DFT results

Sr2La2CoW2O12 (space group R-3m) by r²SCAN+U => elastic bulk modulus 130 GPa
Ca2GeO4 (space group Pnma), n-type carriers by r²SCAN + SOC => thermoelectric power (TEP) at 900 K with doping of 1e+18 per cubic centimetre -541 μV/K, thermoelectric power (TEP) at 900 K with doping of 1e+19 per cubic centimetre -344 μV/K, thermoelectric power (TEP) at 900 K with doping of 1e+20 per cubic centimetre -162 μV/K